Computed values

Compound	System	Method	Remark	d<sub>min</sub>(Ru-Rh) at the Ru solute [angstrom]	q<sub>Bader</sub> of the Ru solute [e]	Local magnetic moment of the Ru solute from Hirshfeld analysis [μB]	V<sub>Voronoi</sub> of the Ru solute [Å3]
Ru at the Rh(111)/TiN(111) coincidence interface with Ti-terminated TiN	preferred site, area per solute 1.00 nm², surface cell ratio 16:13, relative rotation 13.9°, residual TiN strain -0.4% / -0.4%	r2SCAN	an idealized interface, with no sites tried inside the TiN	2.63	0.22	0.00	13.5